First-principles data

1. Sr2MgReO6 in I4/m: r2SCAN magnetic moment 0.1 μB per atom
2. PtCa₂O₄ in Cmmm, no. 65: DD-PBE0 theoretical energy gap 3.7 eV
3. AlGa₂N₂P in P3m1, no. 156: TM (remark: doubtful: the cell isn't fully relaxed) E_form -0.5 eV per atom
4. C₆H₆In₂F₂Se₄ in P-1, no. 2, P = 1 GPa: LDA (remark: doubtful) hole effective mass (harmonic mean over directions) 3.569 m_0